DFT results

crystal & space group & method & largest local moment [μ_B] & spontaneous magnetization [T] & energetic preference for ferromagnetism over the lowest-lying alternative ordering [meV per magnetic atom] \\
\hline
Li$_{2}$FeSiO$_{4}$ (lithium iron silicate) & Imma, #74 & r2SCAN+U & 3.28 & 0.00 & -2 \\
Cs3MnO2(SeO3) & P-1 & r2SCAN+U & 3.14 & 0.00 & -62 \\